{"formula": "Sr6HfSe8", "sg": "Fm-3m, cubic", "xc": "r2SCAN+rVV10", "mass density [g/cm3]": 4.75, "E_compound − E_competing phases [meV per atom]": 24, "crystal binding energy relative to isolated atoms [eV per atom]": 4.86}